Simulation summary

| crystal | symmetry | theory | magnetic moment [μB per atom] |
|---|---|---|---|
| BaAlGe | P-6m2, hexagonal | r²SCAN+rVV10 | 0.00 |